Calculated properties

Within HSE06 hybrid DFT, Ir2InO6 [P-31m, trigonal] (remark: doubtful: the cell's symmetry or starting geometry may have kept it from a lower structure) is found to have a magnetic moment of 0.33 μ_B/atom.
Within r2SCAN+rVV10, the (100) face of MoRh2Co [I4/mmm, tetragonal] (film thickness 7.5 Å) is found to have a magnetic moment of 0.46 μ_B/atom.
Within DFT (PBEsol), Sn substituting for Ga in GaAl3P2As2 [Cmm2] (1 in 4) is found to have a substitutional energy of 1.43 eV.
Within DFT-LDA, the (010) face of ordered Rb0.5K0.5C [Pnma, orthorhombic] (film thickness 11.4 Å) is found to have a VBM depth below vacuum of 3.81 eV.